| Crystal | Space group | Case | Functional | Calculated band gap [eV] |
|---|---|---|---|---|
| As2In7P5 | C2 | C2 chemical order, 43% hetero-pairs | DFT (PBE) | 0.30 |